Simulation summary

- orthorhombic Rb₃InBi₂ (Ibam), (121) slab: r²SCAN+rVV10 (remark: perhaps lowered by a distortion) specific surface energy 0.27 J m⁻²
- orthorhombic BaErAgSe₃ (Cmcm), Hᵢ center: the study of a defect (r²SCAN+rVV10, against HSE06's band edges) defect formation energy of interstitial hydrogen in the +1 charge state for EF at the top of the valence band 0.89 eV, E_form (mid-gap Fermi level, growth conditions favoring the defect) 1.91 eV
- Ag2CdSiTe3Se (P1): r²SCAN ΔEf -0.28 eV atom⁻¹
- monoclinic LaIrO₄ (P2₁/c): r²SCAN K0 115 GPa